With ωB97M-V/SMD//B3LYP-D4, we obtain for acid hydrolysis of the Si–C bond in the low-k organosilicate cluster model Si(OH)3-CH3 by aqueous H3O⁺ (dissociative route in 1 M etchant with 4 extra explicit solvent waters) (remark: this method missed its lab check; in ωB97M-V/SMD it lies below a neighboring minimum, so is no barrier from that side; probably too high, as the hydronium must stay beside the bond) a free energy of the hydrogen-transfer transition state TS2 with respect to the isolated reactants at 25 °C of 124.4 kJ/mol. Calculations on the reaction AlH(CH3)Cl* → AlHCl* + CH3* on Al/Cu-terminated θ-CuAl2(101) with harmonic transition-state theory on optB88-vdW//rev-vdW-DF2 (remark: the same calculation in rev-vdW-DF2 missed its lab check on barriers) yield a log₁₀ of the forward rate constant kf (s⁻¹) at 200 °C of 6.6, a log₁₀ of the forward rate constant kf (s⁻¹) at 300 °C of 7.7, a log₁₀ of the forward rate constant kf (s⁻¹) at 400 °C of 8.4, a log₁₀(k_−1/s⁻¹), reverse step, per site with θ = 1 for each reacting adsorbate, T = 300 °C of 8.6 and a base-10 logarithm of the reactive sticking coefficient at 300 °C of 0.0. With binary-encounter-Bethe (BEB) theory on G0W0 levels//ωB97X-D3(BJ), we obtain for gaseous PbMe4 (name: tetramethyllead) (remark: not checked against measurements; too low, as an outer core shell is left out) a 10 eV total electron ionisation (EI) cross-section of 0.168 Å², a 12 eV total electron ionisation (EI) cross-section of 1.17 Å², a 15 eV total electron ionisation (EI) cross-section of 3.07 Å², a 20 eV total electron ionisation (EI) cross-section of 7.45 Å², a 30 eV total electron ionisation (EI) cross-section of 13.3 Å² and a 50 eV total electron ionisation (EI) cross-section of 17.3 Å². Calculations on tetragonal Hf0.5Zr0.5O2 (P42/nmc) whose O sites are 1.56% vacant, uncompensated (epitaxially strained to the (111) plane of the polar phase at 0% biaxial strain, in its own lowest-energy orientation, single Hf16Zr16O63 SQS) with r²SCAN (remark: the same calculation in r2SCAN+rVV10 missed its lab check) yield a film energy relative to the polar orthorhombic phase (Pca2_1) film of 54.3 meV per formula unit. With optB88-vdW//rev-vdW-DF2, we obtain for the surface reaction CHCHCHCHCHCCHCH* → CHCHCCHCH* + CHCHCH* on η2 CuAl(001) (Al/Cu termination, b < c < a setting) (remark: the same calculation in rev-vdW-DF2 missed its lab check; the surface itself rearranges) a reaction barrier measured from the adsorbed reactant of 1.14 eV. Calculations on gaseous MoCl5(hmds)⁺ (doublet, rearranged, cation of: (bis(trimethylsilyl)amido)pentachloromolybdenum) with ωB97X-D3(BJ) (remark: the ion is at best metastable) yield a Hirshfeld partial charge on molybdenum of 0.69 e, a min. signed Hirshfeld charge on one Cl atom of -0.10 e, a maximum Hirshfeld partial charge among the Cl atoms of 0.13 e, a Hirshfeld atomic spin population of molybdenum of 0.80, a lowest spin population on an individual chlorine atom from Hirshfeld analysis of 0.00 and a most positive spin population of an individual chlorine atom from Hirshfeld analysis of 0.10. With r²SCAN+rVV10, we obtain for the reaction H2O → OH* + H* (dissociative adsorption) on bare Si(100)-p(2×2) with buckled dimers (1.18 nm² surface cell) (remark: its k-points omit Γ, so the gap may be too wide; the path was followed in a higher electronic state) a calculated E_gap (thin slab, incl. surface states, products adsorbed) of 0.58 eV. Calculations on a Fe_{Y} center in bixbyite yttria (ground-state structure at each charge state q) with HSE (remark: not checked against measurements) yield a relaxation volume of the defect with charge 0 of -11.8 Å³. Calculations on Al/Al(111), single adatom at a B-type step with alternating Al and Ag edge atoms with transition-state theory on PBEsol with r²SCAN+rVV10's prefactor (remark: the same calculation in r2SCAN+rVV10 missed its lab check on barriers; the adatom is metastable, as it's lower once it enters or rearranges the surface; the added element's arrangement is assumed; the prefactor is assumed, and may be tenfold off) yield a step-edge exchange rate per path for adatom descent at 25 °C of 6.7e+07 s⁻¹, a step-edge exchange rate per path for adatom descent at 100 °C of 5.4e+08 s⁻¹, a step-edge exchange rate per path for adatom descent at 250 °C of 5.8e+09 s⁻¹ and a step-edge exchange rate per path for adatom descent at 400 °C of 2.2e+10 s⁻¹. Calculations on a Co atom (bonded to H and 6 C, and to 2 Si of the surface) of intact adsorbed CoCp2 on bare NiSi(010), in the setting Pnma, whose b is the shortest axis (coverage 0.89 per nm²) with RPBE ΔSCF on r²SCAN+rVV10 geometries (remark: its lab check passed, but had no case like this; the thin slab distorts; the surface is metastable, as it has a lower form; partly dissociated, with a bond stretched by over 18%; its calibration, in a metal, may not carry over; a bond of the surface opens; less sure for a transition metal in a compound) yield a Co 2p3/2 core-level binding energy (CLBE, Fermi-level reference, aligned to one measured peak) of 778.67 eV. Calculations on the (Ga_{i} + B_{Ga}) complex in gallium(III) nitride (ground-state structure at each charge state q) with HSE (remark: not checked against measurements) yield a (+1/0) charge transition level above the VBM at -1.5% hydrostatic volume change of 3.074 eV, a (+1/0) charge transition level above the VBM at +1.5% hydrostatic volume change of 3.010 eV, a thermodynamic transition level ε(+1/0) relative to the valence band maximum under -2% biaxial strain in the (001) plane of 2.900 eV, a CTL (+1/0) from the valence band edge at -1% strain, [100] uniaxial loading, most favourable orientation of 3.006 eV and a CTL (+1/0) from the valence band edge at +1% strain, [100] uniaxial loading, most favourable orientation of 3.034 eV. Calculations on a Zn atom (bonded to 4 O; 3.20 Å from the defect) at an O vacancy (charge +2; the missing O was bonded to 1 Ga and 3 Zn; nearest metals Zn at 2.2 Å, Zn at 2.3 Å, Zn at 2.3 Å, Ga at 2.7 Å and Zn at 3.2 Å) in In-Ga-Zn oxide (amorphous, 1:1:2 metal atomic ratio) with r²SCAN (remark: such values missed their lab check; a learned potential made the glass) yield a ⁶⁷Zn quadrupole coupling constant (C_Q) of -26.2 MHz and a quadrupolar asymmetry parameter ηQ of 0.45. With LC-ωPBE-D3(BJ)/SMD//B3LYP-D4, we obtain for the aqueous cleavage of the Si-N bond of Si(NH2)2(OH)-NH2 (a cluster model of silicon nitride) by F⁻ (3 further explicit waters, etchant at 1 mol/L, associative path) (remark: this method missed its lab check; in ωB97M-V/SMD it lies below a neighboring minimum, so is no barrier from that side) a free energy of the third activated complex (H transfer) relative to the sum of the individual reactant free energies at 25 °C of 35.6 kJ/mol and a ΔG(TS4) vs. separated reactants (Si–N cleavage, 25 °C) of 38.2 kJ/mol. With HSE06 on r²SCAN+rVV10 geometries, we obtain for wurtzite ZnO with Ge on 2.08% of the cation sites and compensating vacancies on 2.08% of the cation sites (stress-free, one quasi-random Zn46GeO48 cell, lowest unconstrained path found for polarization reversal in 48 formula units) a calculated band gap (at the transition state) of 2.5 eV. Calculations on SiH3-SiH3 as a silicon cluster model, Si-Si bond oxidized by HO2⁻(aq) (1 M etchant solution, multistep oxidation mechanism, no additional H₂O modeled explicitly) with DLPNO-CCSD(T)/CBS//B3LYP-D4 plus ωB97M-V/SMD solvation (remark: this method missed its lab check; the change with temperature is unreliable; with so few waters the barrier may be far off) yield a log10(k_Eyring/s⁻¹) per bond at 80 °C with 1 mol/L etchant of 7.3. Calculations on the monocation [Cd(C2H8N2)(OH)(H2O)3]⁺ in water solution (octahedral, singlet, ligand bound by 2 amine N; ligand, in any protonation state: ethylenediamine) with ωB97M-V/SMD//B3LYP-D4 with 12 explicit outer waters yield a Σq_IAO(outer H2O) of 0.02 e. Calculations on Si-O bond scission in Si(CH3)2(OH)-OSiH3 (low-k SiCOH cluster model) by aqueous OH⁻ in the presence of N(CH3)4⁺ (3 additional explicit water molecules, 1 M preassociated etchant, associative pathway) with PBE0-D3(BJ)/SMD//B3LYP-D4 (remark: this method missed its lab check) yield a largest free energy barrier at 25 °C measured from the reactants or any preceding minimum of 69.7 kJ/mol and a log10(k_Eyring/s⁻¹) per bond at 25 °C with 1 mol/L pre-associated etchant of 0.6. Calculations on Co substituting for Sc at the Σ5 (310)[001] symmetric tilt grain boundary in L12 Al3Sc (solute coverage of 0.95 nm⁻²) with LAK + Landauer transport (remark: the same calculation in r2SCAN missed its lab check on pure metals' clean boundaries; may not be converged) yield an impurity-induced excess boundary resistance (resistance × area) of 0.32 fΩ m², an AR of 2.13 fΩ m², an average reflection probability R of 55.2 % and a Landauer G/A of 0.2590 ×10¹⁵ S/m². Calculations on a substrate-free ZrO2 film with a thickness of 6 cation layers, cut parallel to the (001) plane of the polar Pca21 crystal (polar axis: c, biaxial strain: +1.5%, adsorbates: none, face labels: by as-cut polarization) with HSE06 on r²SCAN+rVV10 geometries (remark: not checked against measurements; the film left that phase as it relaxed, and what it became depends on the search; the k-mesh can miss a band edge) yield a P+ surface electron affinity of 2.92 eV and a P− surface electron affinity of 2.92 eV. Calculations on the ligand transfer F* + AlCl2(CH3) → Cl* + AlFCl(CH3), which hands Cl to a top In atom (originally bonded to 6 F) on (01-12) surface of InF3 (surface unit cell of 1.17 nm²) with rev-vdW-DF2//r²SCAN+rVV10 (remark: not checked against measurements; the path is probably at a poor site) yield an overall reaction energy, separated reactants to separated products of -0.61 eV, a ΔE from separated reactants to adsorbed products, prior to desorption of -1.79 eV and an energy change on desorption of the gaseous product of 1.19 eV. Calculations on the reaction F* + H* → HF (ligand's removal by adsorbed hydrogen; following HF → F* + H*) on bare Pt(111) surface (surface cell area 1.07 nm²) with r²SCAN+rVV10 (remark: its electronic state is in doubt) yield a Bader net atomic charge on the reacting F atom, transition state of -0.59 e and a Bader net atomic charge on the reacting H atom, transition state of 0.30 e. With r²SCAN on r²SCAN+rVV10 geometries, we obtain for V-substituted 2H-WSe2 (P63/mmc, 12.5% of the W sublattice, 2.0×10²¹ dopants/cm³) (bulk layered host at its undoped r2SCAN+rVV10 lattice constants, regularly spaced neutral dopants, without spin-orbit effects) (remark: not checked against measurements) an energy shift on doping of the lowest component of the split valence band maximum in the minority-spin channel of -0.685 eV, a spectral weight of the lowest-energy component of the split valence band maximum in the minority-spin channel of 13 %, an energy shift on doping of the second-lowest component of the split valence band maximum in the minority-spin channel of 0.323 eV and a spectral weight of the next-to-lowest minority-spin level formed by the splitting of the top of the valence band of 87 %. With PBEsol on r²SCAN+rVV10 geometries, we obtain for B1 BaO with 1 substitutional Ca on the Ba sublattice per 16-formula-unit supercell (space group R3m, zero stress, pseudocubic axes with a ≤ b ≤ c) (remark: not checked against measurements) a mean Born effective charge Z*aa of Ba of 2.76 e, an avg. Ba Born effective charge (BEC, bb component) of 2.76 e, an average Born effective charge of Ba along the c axis of 2.76 e, a mean Born effective charge Z*aa of Ca of 2.34 e, an avg. Ca Born effective charge (BEC, bb component) of 2.34 e and an average Born effective charge of Ca along the c axis of 2.34 e. Calculations on H2O2* → OOH* + H* on Cp-precovered Rh(111) (1.9 Cp/nm²) (1.57 nm² surface supercell) with r²SCAN+rVV10//rev-vdW-DF2 (remark: the same calculation in rev-vdW-DF2 missed its lab check on clean surfaces' barriers; any barrier to entering the layer is left out; the slab's lower magnetic state isn't used; a reactant or product has no intact minimum; further bonds break past the saddle) yield a transition-state level on the energy profile, with the gas-phase reactant as zero of -0.27 eV.